DFT results

Task: estimate the r2SCAN result for SrNbWO6 (space group P21/c).
Answer: density 6.46 g/cm³, energy above competing phases 40 meV/atom, cohesive energy 6.53 eV/atom and states at Fermi level 0.23 per eV per atom

Task: estimate the r2SCAN result for ordered Sc0.75Al0.25N (space group Cmc21).
Answer: density 4.06 g/cm³, energy above competing phases 52 meV/atom and cohesive energy 6.34 eV/atom

Q: What does r2SCAN give for SrTaCu2As3 (space group Pnma)?
A: The density is 6.57 g/cm³, the energy above competing phases is 98 meV/atom, the cohesive energy is 4.27 eV/atom and the states at Fermi level is 0.06 per eV per atom.

Task: estimate the r2SCAN result for Sr5Ni2Pd11 (space group R-3m).
Answer: density 8.31 g/cm³, energy above competing phases 39 meV/atom, cohesive energy 4.04 eV/atom and states at Fermi level 0.43 per eV per atom

Q: What does r2SCAN+rVV10 give for V2MoO8 (space group P-1) (ISPIN = 1)?
A: The density is 3.75 g/cm³ and the cohesive energy is 5.82 eV/atom.

Q: What does r2SCAN+rVV10 give for ZnInTe (space group Pmm2)?
A: The density is 6.05 g/cm³, the energy above competing phases is 103 meV/atom, the cohesive energy is 2.53 eV/atom and the states at Fermi level is 0.23 per eV per atom.

Q: What does r2SCAN+rVV10 give for ScIrS3 (space group P-1)?
A: The density is 6.07 g/cm³, the energy above competing phases is 58 meV/atom and the cohesive energy is 5.52 eV/atom.

Q: What does r2SCAN+U give for Mn2MoO6 (space group P-1)?
A: The density is 4.07 g/cm³ and the energy above competing phases is 89 meV/atom.

Task: estimate the r2SCAN result for MgB3N3Se (space group P-1).
Answer: density 2.60 g/cm³, energy above competing phases 28 meV/atom and cohesive energy 6.02 eV/atom

Q: What does r2SCAN give for Li2Mn4GeSbN2 (space group P4/mmm)?
A: The density is 5.79 g/cm³, the energy above competing phases is 40 meV/atom, the cohesive energy is 3.70 eV/atom and the states at Fermi level is 0.27 per eV per atom.

Task: estimate the r2SCAN+rVV10 result for P4S3 (space group R3m).
Answer: density 2.17 g/cm³, energy above competing phases 5 meV/atom and cohesive energy 3.50 eV/atom
Experimentally, P4S3 (Pnma) has a density of 2.03 g/cm³ (290 K, specific gravity at 17 C).

Task: estimate the r2SCAN result for La2MoO6 (space group P-1).
Answer: density 5.90 g/cm³, energy above competing phases 293 meV/atom and cohesive energy 6.28 eV/atom